DFT results

r2SCAN meta-GGA predicts that an excess hydrogen atom in a-TaC (single-cell value, site of lowest energy, neighbors Ta (1.97 Å), Ta (2.02 Å), Ta (2.03 Å)) (remark: a learned potential made the glass) has a Bader charge of H of -0.60 e, a rough partial volume of H of 1.3 Å³ and a largest displacement of a host atom (one of Ta) of 0.05 Å.
r2SCAN meta-GGA gives H_i in elemental tantalum (P4_2/mnm, no. 136) (a further low-energy defect structure, 4 Ta adjacent to the H atom, which lies 1.87 Å from the closest ideal Ta site) a Bader charge of H of -0.70 e and a Bader volume of H of 4.6 Å³.